compound & case & theory & remark & result \\
\hline
a-In₂O₃ & O atom (bonded to 4 In at 2.12 to 2.23 Å) (the higher in coupling of 2 such), defect-free, melt-quenched sample 7 & HSE06 on r2SCAN geometries & such values missed their lab check; a learned potential made the glass & C_Q (e²qQ/h) of ¹⁷O 2.25 MHz \\
monoclinic gallia & substitutional K on the Ga site, charge +2, spin 2, on the Ga site with 4 O at a mean 1.84 Å, about C1 symmetry, nucleus: Ga with 6 O at 1.87 to 2.10 Å, 5.26 Å from the atom with the most spin & HSE06 hybrid DFT & a lower, rearranged state exists; the ground state is unsure; the isotropic part lacks core polarization & A_iso(⁶⁹Ga) -25.8 MHz; ⁶⁹Ga anisotropic hyperfine parameter b (A∥ = a + 2b) 0.28 MHz \\